Calculated properties

| crystal | space group | case | method | remark | result |
|---|---|---|---|---|---|
| gas-phase protolysis YCp3 + HCOOH → Y(HCOO)Cp2 + CpH | - | - | ωB97M-V//ωB97X-D3(BJ) | this method missed its lab check on transition metals' reaction enthalpies | ΔH_rxn at 298 K -76.9 kJ/mol; reaction free energy ΔG at 100 °C and 1 bar -88.3 kJ/mol; reaction free energy ΔG at 200 °C and 1 bar -91.0 kJ/mol; reaction free energy ΔG at 300 °C and 1 bar -93.5 kJ/mol; reaction free energy ΔG at 400 °C and 1 bar -96.0 kJ/mol |
| amorphous In-Ga-Zn oxide (In:Ga:Zn = 2:3:1) | - | O atom (bonded to 2 In and 2 Zn at 1.92 to 2.15 Å), defect-free, quenched sample 8 | HSE06 on r2SCAN geometries | such values missed their lab check; a learned potential made the glass | ¹⁷O quadrupolar coupling constant C_Q -2.34 MHz |
| diffusion of the interstitial C along the coincidence interface of Si-terminated CoSi2(111) with Si-terminated 3C-SiC(111) | - | matched at 9:13 surface cells, rotated by 13.9°, SiC strained by 1.5% and 1.5% | DFT (r2SCAN) | this method missed its lab check; an idealized interface | barrier height for diffusive migration along [-101] 3.10 eV; barrier height for diffusive migration along [1-21] 3.10 eV |
| Si interstitial defect near the interface between SiO2 and the underlying Si3N4 | - | 1.8 Å into the amorphous SiO2 from interface 1, bonded to 1 N + 2 O + 1 Si at charge +2, bonded to 2 O + 2 Si at charge 0 | TASK | one site in one model; shallow levels aren't counted; includes a wider rearrangement of the stack; the defect moves or rebonds away from this site | equilibrium charge state for EF = E_VBM of a-Si3N4 2 e; equilibrium defect charge in the n-type limit, EF = EC of amorphous Si3N4 0.00 e |
| SiH3SiH2* on Ru(10-15) at an acac precoverage of 1.8 nm⁻² | - | 1.69 nm² cell, acac: acetylacetonate | RPBE//rev-vdW-DF2 | the same calculation in rev-vdW-DF2 missed its lab check on clean surfaces; an adsorbate has partly split; an adsorbed state may be short-lived | reaction energy of formation from gaseous SiH4 and gaseous H2 -3.19 eV |
| clean Ge(001)-2×1 | - | reaction InCl3(g) → InCl2* + Cl* (dissociative adsorption; the two halves go to neighbouring atoms of two dimers in one row) at whichever two nearby dimer atoms give the lowest path (bare Ge and bare Ge), 2.56 nm² cell | r2SCAN+rVV10 | this method missed its lab check on barriers; a lower path may exist; a state with two lone dangling bonds may have a lower, spin-polarized form; other bonds change too; the saddle may be that of another motion | energy barrier of the reverse step 0.46 eV |
| a-InGaZnO (In:Ga:Zn = 1:4:1) | - | O atom (neighbours Ga at 1.84 Å (which has 4 O), In at 2.05 Å (5 O), Zn at 2.06 Å (5 O)), defect-free, quenched sample 6, rearranged to a lower form, 1 eV broadening, energy scale calibrated to ZnO's measured peak | LAK with a full core hole on r2SCAN geometries | such values missed their lab check; a learned potential made the glass | onset energy of the oxygen K-edge NEXAFS spectrum at the 0.25 Mb level 531.53 eV; center of mass of the O K-edge XAS spectrum between 528 and 548 eV 538.67 eV; 1st peak energy in O K-XANES (of 3 peaks) 534.6 eV; absorption peak position E_peak at the O K edge (peak 2 of 3) 539.8 eV; E_peak (O K-edge absorption, peak 3 of 3) 545.4 eV |
| cluster of 2 Ta atoms on the 2×1-reconstructed Si(100) surface with one H adsorbed on each dimer atom | - | lowest form found, including any reaction with the surface | r2SCAN+rVV10 | this method missed its lab check; an atom lies within the surface; includes the cost of raising sunken adatoms to the surface; it reacts with the surface, and a lower structure may well be missing | per-atom dissociation energy of the supported cluster into isolated adatoms 0.65 eV |
| the second transition state in the aqueous cleavage of the Si-N bond of Si(OH)2F-NHSiH3 (a cluster model of silicon nitride) by HF with H3PO4 | - | 3 further explicit waters, etchant at 1 mol/L, its parts already together, associative path; at this point: Si-F forms and H transfer | ωB97M-V/SMD//B3LYP-D4 | - | Si(central)–N(leaving) Wiberg index 0.49; q_IAO(central Si) 1.89 e; leaving-nitrogen IAO charge -0.94 e; forming-bond Si–F Wiberg index 0.14 |
| amorphous Ga-Zn oxide (Ga:Zn = 5:1) | - | O atom (bonded to 2 Ga and 1 Zn; 3.07 Å from the defect) at interstitial H (charge -1; as a hydroxyl; nearest metals Ga at 2.5 Å, Ga at 2.5 Å, Ga at 2.5 Å, Zn at 2.6 Å and Ga at 3.2 Å) | HSE06 on r2SCAN geometries | such values missed their lab check; a learned potential made the glass; metals trap two of the electrons | ¹⁷O quadrupolar coupling constant C_Q 5.70 MHz |
| PbTiO3 in its perovskite form | - | (111) film at +2% biaxial strain, space group Cm, pseudocubic axes a ≤ b ≤ c | r2SCAN+rVV10 | not checked against measurements | mean polar off-centring of titanium along the a axis 0.075 Å; avg. Ti polar shift ∥ b 0.075 Å; mean polar displacement Δ_Ti along c 0.278 Å |
| interstitial La in a-SiCN:H with 21 at.% H | - | charge +3, Fermi level at mid-gap, mean over cells' lowest sites | PBEsol on r2SCAN geometries | not checked against measurements; the glass is a bond-switching model; the guest binds to a flaw of the glass in some cells; the glass settled further in some cells | incorporation energy with respect to bulk La -0.57 eV; E_sol (ref. free La atom) -5.32 eV |
| unbroken Al-Sn bond near the interface between amorphous Al2O3 and SnO(001) | - | 0.7 Å into the SnO from interface 1, total charge 0, reaction: Al-Sn + HF → Al-F + H-Sn | r2SCAN+rVV10 | one path at one site in one model; may include a change elsewhere in the stack; more than one step, with one saddle converged; not checked against measurements | relative energy of the transition state (zero: separated neutral site and HF gas molecule) 1.15 eV |
| wurtzite CdSe (P63mc) with Br on 1.39% of the Se sites (2.4×10²⁰ cm⁻³) | - | periodic array of neutral dopants, at the undoped r2SCAN+rVV10 lattice, no spin-orbit coupling | TASK on r2SCAN geometries | the same calculation in HSE06 missed its lab check | EF − E_VBM 2.744 eV; optical band gap widening 0.754 eV; electron Drude effective mass 0.276 m₀; ħω_p 1.10 eV |
| Al | Fm-3m | Ru-Ru pair (Ru on Al's site), 108-site supercell, 4.03 Å apart, on lattice sites 3.99 Å apart, sharing 4 host neighbours | RPBE on rescaled r2SCAN geometries | the same calculation in r2SCAN missed its lab check on indium's pairs in Cu and Ag; the interaction reaches far, so further shells and periodic images may matter; may not be converged with the k-mesh | E_bind (> 0 attractive, < 0 repulsive) -0.001 eV |
| monoclinic HfO2 | - | complex of In replacing Hf and F replacing O, charge -1, spin 1/2, on the O site with 3 Hf at a mean 2.08 Å, about C1 symmetry, nucleus: O with 3 Hf at 2.10 to 2.16 Å and 1 In at 2.33 Å, 2.33 Å from the atom with the most spin | hybrid DFT (HSE06) | this charge is never the stable one | p contribution to the site's PAW-sphere spin magnetisation 0.031 electrons |